Simulation summary

- monoclinic RbAuInCl$_6$ (#5): r2SCAN+rVV10 electron effective mass along [010] 9.6 mₑ, m$_e$* at 15° from [101] 17 mₑ, m$_e$* at 13° from [10$\bar{1}$] 26 mₑ
- Mg2GaVO6 (R3): DFT-r2SCAN in-plane (ab) electron effective mass 2.2 mₑ, c-axis electron effective mass 4.5 mₑ
- monoclinic C$_6$H$_5$NO$_4$S (#14): r2SCAN+rVV10 electron effective mass along [010] 3.4 mₑ, m$_e$* along a 5.8 mₑ
- monoclinic C$_9$H$_{14}$O$_5$ (#4): r2SCAN+rVV10 electron effective mass along [010] 8.9 mₑ, m$_e$* along a 36 mₑ